Calculations on the reaction HCOOH* → CHOH* + O* on Ru(0001) precovered with 1.3 PhEt per nm² (1.59 nm² cell, PhEt: ethylbenzene) with harmonic transition-state theory on rev-vdW-DF2 (remark: this method missed its lab check on clean surfaces' barriers) yield a log10 k_fwd (s⁻¹) at 200 °C of 6.9, a log10 k_fwd (s⁻¹) at 300 °C of 7.8 and a log10 k_fwd (s⁻¹) at 400 °C of 8.4.
With harmonic transition-state theory on optB88-vdW//rev-vdW-DF2, we obtain for decomposition of adsorbed CCCHCHCCO to adsorbed CCHCHCC and adsorbed CO on the Mo(111) surface (remark: the same calculation in rev-vdW-DF2 missed its lab check on barriers; the saddle has no imaginary mode on a rigid slab) a log10 k_fwd (s⁻¹) at 200 °C of 6.3, a log10 k_fwd (s⁻¹) at 300 °C of 7.6 and a log10 k_fwd (s⁻¹) at 400 °C of 8.4.
With harmonic transition-state theory on rev-vdW-DF2, we obtain for Rh(C2H5)(PF3)2* + H* -> Rh(PF3)2* + C2H6* on Rh (111) (remark: this method missed its lab check on barriers) a common logarithm of the rate constant of the forward reaction in s⁻¹ per site, at 200 °C and unit coverages of 5.7, a common logarithm of the rate constant of the forward reaction in s⁻¹ per site, at 300 °C and unit coverages of 7.0, a common logarithm of the rate constant of the forward reaction in s⁻¹ per site, at 400 °C and unit coverages of 8.0 and a lg(k_rev/s⁻¹) at 300 °C, site-normalised, unit coverages of 6.9.